Computed values

crystal  symmetry  method  remark  γ_surf [J m⁻²]
Sc₄ZrAu₅(3 1 0) surface  C2/m  r2SCAN  -  1.3
Ba₃Sr₂Ge₂N₆(1 1 1) surface  C2/m  r2SCAN  perhaps lowered by a distortion  0.5